{"formula": "reaction Cu(CH3N(CH3)CH2C(CH3)O)(dmap)* → Cu(dmap)* + CH3N(CH3)CH2C(CH3)O* on Al/Cu-terminated η2-CuAl(001) (axes b < c < a)", "case": "dmap: 1-dimethylamino-2-propoxide", "xc": "rev-vdW-DF2", "remark": "the saddle has no imaginary mode on a rigid slab", "Cu-N distance in the transition state (breaking bond) [Å]": 2.76, "net Bader charge on the adsorbate in the transition state [e]": -2.05, "zero-point correction to the forward barrier [eV]": -0.02}